When GdMg2Ag [#225] is calculated with r²SCAN, the permittivity at 633 nm (ε1) is 0.68 and the permittivity at 633 nm (ε2) is 15.
When La2Rh2Zn3 [#12] is calculated with r²SCAN, the permittivity at 633 nm (ε1) is 2.4 and the permittivity at 633 nm (ε2) is 18.
When TiCoNiSi [F-43m] is calculated with r²SCAN, the permittivity at 633 nm (ε1) is 7.0 and the permittivity at 633 nm (ε2) is 11.
We ran r²SCAN on LaAu4As [#216] and found that its permittivity at 633 nm (ε1) is 4.1 and its permittivity at 633 nm (ε2) is 25.